DFT results

Task: estimate the r2SCAN with a full core hole result for the O atom (of those within 4 Å) whose 1s level changes most at an O vacancy (charge 0) in amorphous In-Ga-Zn oxide (In:Ga:Zn = 1:4:1) (remark: such values missed their lab check; a learned potential made the glass; some sites may ionize in a larger cell; some sites include a lasting rearrangement of the glass).
Answer: scatter (1σ) of the shift of the centroid of the O K-edge absorption (over 32 sites) 0.21 eV, shift of the centroid of the O K-edge absorption (relative to the same atom without the defect, mean over the 8 sites where it's bonded to 3 Ga) -0.01 eV, shift of the centroid of the O K-edge absorption (relative to the same atom without the defect, mean over the 8 sites where it's bonded to 1 In and 2 Ga) -0.19 eV and shift of the centroid of the O K-edge absorption (relative to the same atom without the defect, mean over the 3 sites where it's bonded to 1 In, 1 Ga and 1 Zn) 0.06 eV

Task: estimate the r2SCAN with half a core hole result for the O atom (of those within 4 Å) whose 1s level changes most at an O vacancy (charge +2) in amorphous In-Zn mixed oxide with a molar In-to-Zn ratio of 1:5 (remark: such values missed their lab check; a learned potential made the glass; some sites aren't minima in HSE06; some sites include a lasting rearrangement of the glass).
Answer: scatter (1σ) of the shift of the centroid of the O K-edge absorption (over 25 sites) 0.28 eV, shift of the centroid of the O K-edge absorption (relative to the same atom without the defect, mean over the 3 sites where it's bonded to 2 In and 2 Zn) -0.27 eV, shift of the centroid of the O K-edge absorption (relative to the same atom without the defect, mean over the 11 sites where it's bonded to 1 In and 3 Zn) -0.13 eV and shift of the centroid of the O K-edge absorption (relative to the same atom without the defect, mean over the 9 sites where it's bonded to 4 Zn) -0.09 eV